{"formula": "TaNiGe", "sg": "P6_3mc", "xc": "MS-B86bl", "volume [Å³/atom]": 14.2}
{"formula": "LiLuZn", "sg": "P-62m", "xc": "SevenNet-l3i5 (machine-learned potential)", "shear modulus (Hill average) [GPa]": 17.59, "Young's modulus (Hill average) [GPa]": 47.35, "elastic constant C11 [GPa]": 67.95, "elastic constant C12 [GPa]": 39.72, "elastic constant C13 [GPa]": 43.25, "elastic constant C33 [GPa]": 74.21}
{"formula": "NiCu3In2", "sg": "P-3m1", "case": "+2.4% biaxial strain in (10-10), no Poisson relaxation", "xc": "BLYP", "density of states within about 0.2 eV of the Fermi level [states/eV per atom]": 0.331, "energy relative to the unstrained cell [meV/atom]": 11.34, "mean in-plane stress, positive in tension [GPa]": 4.474}
{"formula": "SrPt2Zn3", "sg": "P6/mmm", "xc": "DFT (PBEsol)", "lowest optical phonon at the zone centre (negative if imaginary) [cm⁻¹]": 85.56, "resistivity from phonons at 300 K (in the basal plane) [μΩ cm]": 17.70, "resistivity from phonons at 300 K (along c) [μΩ cm]": 5.926, "electron-phonon coupling constant λ": 0.374, "electrons' mean free path at 300 K [nm]": 10.61}
{"formula": "KInO2", "sg": "P6_3/mmc", "case": "-1% equibiaxial strain in (11-20)", "xc": "DFT-LDA", "volume [Å³/atom]": 13.7}
{"formula": "ordered Sn0.875Si0.125", "sg": "R3m", "case": "+1.5% equibiaxial strain in (11-20)", "xc": "PET-OMAD-S (machine-learned potential)", "remark": "without LO-TO splitting", "highest zone-center phonon [cm-1]": 300}
{"formula": "ordered Sc0.75Ga0.25N", "sg": "I4/mmm", "case": "at 10 GPa", "xc": "r2SCAN meta-GGA", "computed band gap [eV]": 0.91}
{"formula": "TaTiHf3NbSi4", "sg": "Pm", "xc": "PET-OMat-S (machine-learned potential)", "volume [Å³/atom]": 16.9}
{"formula": "HfNb2S6", "sg": "P-31m", "xc": "rVV10", "volume [Å³/atom]": 20.7}
{"formula": "CaZrPbO5", "sg": "P-1", "xc": "SevenNet-l3i5 (machine-learned potential)", "elastic Debye temperature [K]": 370.5}
{"formula": "Cd2HgCu2S5", "sg": "R3m", "xc": "HSE06 hybrid DFT", "density of states within about 0.2 eV of the Fermi level [states/eV per atom]": 0.409}
{"formula": "CsRbCd2As2", "sg": "P4mm", "xc": "PBEsol0", "computed smallest direct gap [eV]": 1.397}